Simulation summary

HSE06 gives ScCsO2 (space group Cmce) a computed bandgap energy of 4.95 eV.
PBEsol predicts that the (11-21) surface of Li2Ag (space group P6/mmm) has a work function φ of 2.99 eV.